1. 4H-SiC, Sc on the Si site paired with O on the C site, 4H polytype, charge 0, spin 1/2, on the hexagonal site of C and the quasi-cubic site of Si, about C1 symmetry, nucleus: Si with 3 C at 1.86 to 1.87 Å, with the most spin: DD-PBE0 on HSE06 geometries (remark: the isotropic part lacks core polarization) ²⁹Si Fermi contact term -319 MHz, ²⁹Si anisotropic HFCC A_aniso (A∥ = A_iso + 2A_aniso) -58.1 MHz
2. diamond cubic Si (Fd-3m), Se on Si's site next to Zn on Si's site, charge +1, spin 1/2, about Cs symmetry, nucleus: Si with 4 Si at 2.35 to 2.37 Å, 2.35 Å from the atom with the most spin, mean of 2 alike: r²SCAN on HSE06 geometries (remark: probably depends on the cell's size; the isotropic part lacks core polarization) ²⁹Si Fermi contact term -8.00 MHz, ²⁹Si anisotropic HFCC A_aniso (A∥ = A_iso + 2A_aniso) -4.40 MHz